First-principles data

monoclinic La$_4$B$_2$N$_5$ in C2/m, no. 12
functional: r2SCAN
electrical resistivity of a square nanowire 8 nm wide at 300 K (r2SCAN, with any SOC correction): 54.2 μΩ·cm
r2SCAN Drude scattering time τ of electrons at 300 K, including any SOC correction: 21.6 fs
phonon contribution to the resistivity at 77 K from Ziman's formula with the r2SCAN functional and any spin-orbit coupling (SOC) correction: 5.83 μΩ·cm
r2SCAN plasma energy including any spin-orbit correction: 1.98 eV
relative increase in electron-phonon resistivity with temperature at 300 K in r²SCAN (spin-orbit correction included, if any): 0.434 % per K
ratio of worst-direction to best-direction resistivity in r2SCAN, after any SOC correction: 8.83

Zr3NbC in C2/m
functional: r2SCAN
electrical resistivity of a square nanowire 8 nm wide at 300 K (r2SCAN, with any SOC correction): 108.3 μΩ·cm
r2SCAN Drude scattering time τ of electrons at 300 K, including any SOC correction: 9.5 fs
phonon contribution to the resistivity at 77 K from Ziman's formula with the r2SCAN functional and any spin-orbit coupling (SOC) correction: 14.05 μΩ·cm
r2SCAN plasma energy including any spin-orbit correction: 2.39 eV
relative increase in electron-phonon resistivity with temperature at 300 K in r²SCAN (spin-orbit correction included, if any): 0.373 % per K
ratio of worst-direction to best-direction resistivity in r2SCAN, after any SOC correction: 1.31

orthorhombic intermetallic Y$_4$Zn$_3$Al in Pmmm, no. 47
functional: r2SCAN
electrical resistivity of a square nanowire 8 nm wide at 300 K (r2SCAN, with any SOC correction): 52.1 μΩ·cm
r2SCAN Drude scattering time τ of electrons at 300 K, including any SOC correction: 8.8 fs
phonon contribution to the electrical resistivity at 77 K (Ziman formula): 7.01 μΩ·cm
r2SCAN plasma energy including any spin-orbit correction: 3.73 eV
relative increase in electron-phonon resistivity with temperature at 300 K in r²SCAN (spin-orbit correction included, if any): 0.354 % per K
ratio of worst-direction to best-direction resistivity in r2SCAN, after any SOC correction: 1.18

NbMoGaC in P63mc, spin-orbit: if heavy
functional: r2SCAN
electrical resistivity of a square nanowire 8 nm wide at 300 K (r2SCAN, with any SOC correction): 37.3 μΩ·cm

tetragonal yttrium aluminum oxide Y$_4$Al$_2$O in I4/mmm, no. 139
functional: r2SCAN
electrical resistivity of a square nanowire 8 nm wide at 300 K (r2SCAN, with any SOC correction): 146.3 μΩ·cm
r2SCAN Drude scattering time τ of electrons at 300 K, including any SOC correction: 17.0 fs
phonon contribution to the electrical resistivity at 77 K (Ziman formula): 20.05 μΩ·cm
r2SCAN plasma energy including any spin-orbit correction: 1.60 eV
relative increase in electron-phonon resistivity with temperature at 300 K in r²SCAN (spin-orbit correction included, if any): 0.358 % per K
ratio of worst-direction to best-direction resistivity in r2SCAN, after any SOC correction: 1.54

Y2AsS in R-3m
functional: r2SCAN
electrical resistivity of a square nanowire 8 nm wide at 300 K (r2SCAN, with any SOC correction): 38.5 μΩ·cm
r2SCAN Drude scattering time τ of electrons at 300 K, including any SOC correction: 11.1 fs
phonon contribution to the resistivity at 77 K from Ziman's formula with the r2SCAN functional and any spin-orbit coupling (SOC) correction: 2.47 μΩ·cm
r2SCAN plasma energy including any spin-orbit correction: 5.00 eV
relative increase in electron-phonon resistivity with temperature at 300 K in r²SCAN (spin-orbit correction included, if any): 0.368 % per K
ratio of worst-direction to best-direction resistivity in r2SCAN, after any SOC correction: 1.16

V$_4$AlC$_3$ MAX phase in P6$_3$/mmc, no. 194
functional: r2SCAN
electrical resistivity of a square nanowire 8 nm wide at 300 K (r2SCAN, with any SOC correction): 44.7 μΩ·cm
r2SCAN Drude scattering time τ of electrons at 300 K, including any SOC correction: 20.9 fs
phonon contribution to the resistivity at 77 K from Ziman's formula with the r2SCAN functional and any spin-orbit coupling (SOC) correction: 1.96 μΩ·cm
r2SCAN plasma energy including any spin-orbit correction: 2.51 eV
relative increase in electron-phonon resistivity with temperature at 300 K in r²SCAN (spin-orbit correction included, if any): 0.462 % per K
ratio of worst-direction to best-direction resistivity in r2SCAN, after any SOC correction: 3.65

TiV5C6 in C2/m
functional: r2SCAN
electrical resistivity of a square nanowire 8 nm wide at 300 K (r2SCAN, with any SOC correction): 52.9 μΩ·cm
r2SCAN Drude scattering time τ of electrons at 300 K, including any SOC correction: 4.7 fs
phonon contribution to the resistivity at 77 K from Ziman's formula with the r2SCAN functional and any spin-orbit coupling (SOC) correction: 4.25 μΩ·cm
r2SCAN plasma energy including any spin-orbit correction: 4.79 eV
relative increase in electron-phonon resistivity with temperature at 300 K in r²SCAN (spin-orbit correction included, if any): 0.424 % per K
resistivity anisotropy ρ$_{max}$/ρ$_{min}$: 1.39

tetragonal La$_4$GeSe$_3$ in I4/mmm, no. 139
functional: r2SCAN
electrical resistivity of a square nanowire 8 nm wide at 300 K (r2SCAN, with any SOC correction): 44.0 μΩ·cm
r2SCAN Drude scattering time τ of electrons at 300 K, including any SOC correction: 13.6 fs
phonon contribution to the resistivity at 77 K from Ziman's formula with the r2SCAN functional and any spin-orbit coupling (SOC) correction: 4.50 μΩ·cm
r2SCAN plasma energy including any spin-orbit correction: 3.76 eV
relative increase in electron-phonon resistivity with temperature at 300 K in r²SCAN (spin-orbit correction included, if any): 0.352 % per K
resistivity anisotropy ρ$_{max}$/ρ$_{min}$: 1.22

hexagonal indium titanium nitride InTi$_3$N$_2$ in P6$_3$/mmc, no. 194, spin-orbit: if heavy
functional: r2SCAN
electrical resistivity of a square nanowire 8 nm wide at 300 K (r2SCAN, with any SOC correction): 95.9 μΩ·cm
electron–phonon resistivity ρ$_e$-ph at 300 K times mass density: 482.0 μΩ cm g/cm³

trigonal vanadium hemicarbide in P$\bar{3}$m1, no. 164
functional: r2SCAN
electrical resistivity of a square nanowire 8 nm wide at 300 K (r2SCAN, with any SOC correction): 47.9 μΩ·cm
r2SCAN Drude scattering time τ of electrons at 300 K, including any SOC correction: 26.9 fs
phonon contribution to the resistivity at 77 K from Ziman's formula with the r2SCAN functional and any spin-orbit coupling (SOC) correction: 1.88 μΩ·cm
r2SCAN plasma energy including any spin-orbit correction: 2.75 eV
phonon-limited TCR at 300 K: 0.439 % per K
ratio of worst-direction to best-direction resistivity in r2SCAN, after any SOC correction: 1.22

CaNbO3 in Pnma
functional: r2SCAN
electrical resistivity of a square nanowire 8 nm wide at 300 K (r2SCAN, with any SOC correction): 35.9 μΩ·cm
r2SCAN Drude scattering time τ of electrons at 300 K, including any SOC correction: 12.4 fs
phonon contribution to the resistivity at 77 K from Ziman's formula with the r2SCAN functional and any spin-orbit coupling (SOC) correction: 1.58 μΩ·cm
r2SCAN plasma energy including any spin-orbit correction: 4.06 eV
phonon-limited TCR at 300 K: 0.463 % per K
ratio of worst-direction to best-direction resistivity in r2SCAN, after any SOC correction: 1.25